formula, system, functional, remark, result
attack of NH3 on Sn(CH3)(OH)2-OSn(OH)2CH3 (a cluster representing a tin-oxo resist) that breaks the Sn–O bond in water, "3 additional explicit water molecules, 1 M etchant, pathway in which the metal first binds the incoming group", ωB97M-V/SMD//B3LYP-D4, "this method missed its lab check; includes the metal's uptake of water; the metal may hold too few waters; forms with a further bridge, which can be much lower, were left out", "electronic energy of the entrance-channel complex relative to the separated-reactant asymptote -96.5 kJ/mol; ΔE_elec of TS1 (Sn-N formation) vs. separated reactants -67.3 kJ/mol; electronic energy, with respect to the isolated reactants, of the intermediate with the bond unbroken and a new group other than H2O bound to the metal centre -107.8 kJ/mol; electronic energy of the second saddle point (Sn-O breaking) relative to the separated-reactant asymptote -88.0 kJ/mol; electronic energy change from the isolated reactants to the product complex -96.0 kJ/mol"
aqueous-phase scission of the silicon–germanium bond in Si(GeH3)(SiH3)(OH)-GeH3 (a molecular model for SiGe) by HF, "plus 3 explicit H2O, etchant conc. 1 M, proceeding associatively", ωB97M-V/SMD//B3LYP-D4, this method missed its lab check, "electronic energy of the entrance-channel complex relative to the separated-reactant asymptote -34.5 kJ/mol; TS1 electronic energy relative to infinitely separated reactants (Si-F bond forming, 2 H transfers) -0.4 kJ/mol; electronic energy ΔE of the first intermediate (an adduct) with the separated reactants as zero -6.3 kJ/mol; electronic energy of the second saddle point (Si-Ge breaking) relative to the separated-reactant asymptote 16.0 kJ/mol; electronic energy of the second intermediate (bond cleaved, new group on the central atom) relative to the separated reactants 12.2 kJ/mol; electronic energy of the third transition state (2 hydrogen transfers) with respect to the isolated reactants 24.0 kJ/mol"
hydrolytic Si–N bond cleavage in the silicon nitride model cluster Si(OH)3–N(SiH3)2 by water with CH₃COOH assistance in the aqueous phase, "plus 3 explicit H2O, etchant conc. 1 M, proceeding associatively", ωB97M-V/SMD//B3LYP-D4, this method missed its lab check, "electronic energy of the entrance-channel complex relative to the separated-reactant asymptote -53.3 kJ/mol; ΔE_elec of TS1 (Si-O formation) vs. separated reactants 4.8 kJ/mol; ΔE_elec of the intermediate (adduct) vs. separated reactants -17.7 kJ/mol; ΔE(TS2, Si–N cleavage + H transfer) vs. separated reactants -17.5 kJ/mol; electronic energy change from the isolated reactants to the product complex -69.3 kJ/mol"
"aqueous reaction Si(NH2)(OH)2-NH2 + H2PO4⁻ (Si–N scission, SiN_x cluster model)", "plus 3 explicit H2O, etchant conc. 1 M, proceeding associatively", ωB97M-V/SMD//B3LYP-D4, this method missed its lab check, "electronic energy of the entrance-channel complex relative to the separated-reactant asymptote -55.2 kJ/mol; ΔE_elec of TS1 (Si-O formation) vs. separated reactants -37.0 kJ/mol; electronic energy ΔE of the first intermediate (an adduct) with the separated reactants as zero -48.9 kJ/mol; Eel(TS2, H transfer) − Eel(separated reactants) -39.4 kJ/mol; relative electronic energy of the second intermediate (adduct, separated reactants set to zero) -107.6 kJ/mol; relative electronic energy of TS3 (Si-N scission, separated reactants set to zero) -76.6 kJ/mol"